First-principles data

We ran PBEsol on CsKAg4Cl4IBr (space group Pm) (remark: doubtful: the cell and its end members may not have kept one structure) and found that its excess enthalpy over a mechanical mixture of Pm Cs$_{2}$Ag$_{4}$Cl$_{4}$IBr and Pm K$_{2}$Ag$_{4}$Cl$_{4}$IBr is 2.809 meV atom⁻¹.